Calculations on Se on N's site at the perfect basal screw dislocation in GaN (space group P63mc) (Burgers vector 1/3⟨11-20⟩, line along ⟨11-20⟩, core structure: shuffle set, in the middle of a six-membered ring, one defect per 12.7 Å of line) with dielectric-dependent r²SCAN hybrid on r²SCAN geometries (remark: the same calculation in r2SCAN missed its lab check in Si) yield an Eb to the dislocation (q = +1, Eb > 0 attractive) of 1.20 eV.

With r²SCAN, we obtain for V on Si's site at the 90° Shockley partial in Si (space group Fd-3m) (Burgers vector 1/6⟨112⟩, line along ⟨110⟩, glide plane (111), core structure: glide set, with the double-period reconstruction, one defect per 15.4 Å of line) (remark: this method missed its lab check) a segregation energy to the dislocation with EF at VBM + 0.07 eV, sign chosen so that positive means attraction of 1.04 eV and a segregation energy to the dislocation with EF at VBM + 0.59 eV, sign chosen so that positive means attraction of 0.93 eV.

With r²SCAN on RPBE geometries, we obtain for Zn_Co at an edge ⟨a⟩ dislocation with a prismatic glide plane in Co (space group P63/mmc, hexagonal) (Burgers vector b = 1/3⟨11-20⟩, dislocation line ∥ [0001], glide plane (1-100), defect spacing along the line 8.2 Å) (remark: this method missed its lab check in other metals; this method wrongly puts fcc cobalt below hcp) a binding energy to the dislocation (positive = attractive) of 0.65 eV.

Calculations on substitutional F on the C site at the C-core 90° Shockley partial in the basal plane of CSi (space group P63mc, hexagonal) (4H polytype, Burgers vector 1/3⟨1-100⟩, line along ⟨11-20⟩, glide plane (0001), core structure: glide set, with the double-period reconstruction, one defect per 12.3 Å of line) with dielectric-dependent r²SCAN hybrid on r²SCAN geometries (remark: the same calculation in r2SCAN missed its lab check in Si) yield an Eb to the dislocation (q = +1, Eb > 0 attractive) of 3.82 eV.